Task: estimate the SG4 result for Ag₁₂In₃Au (space group Fmm2, orthorhombic) (remark: doubtful: it includes the strain energy of another functional's geometry).
Answer: energy of mixing from Ag3In and Ag3Au in the Pmmn structure -2.169 meV/atom